Calculated properties

## PrCrTeO₆ (P3̄1c)
r2SCAN+U and HSE06 results
static relative permittivity: 12.9

## ordered Mg₀.₅Zn₀.₅Te (Pmn2₁)
r2SCAN and r2SCAN+rVV10 results
static relative permittivity: 8.7

## CoAsO₄ (C2/m)
r2SCAN+U and r2SCAN+U+rVV10 results
static relative permittivity: 9.3

## Ag₂ScGaSe₄ (I4̄)
r2SCAN and r2SCAN+rVV10 results
static relative permittivity: 9.8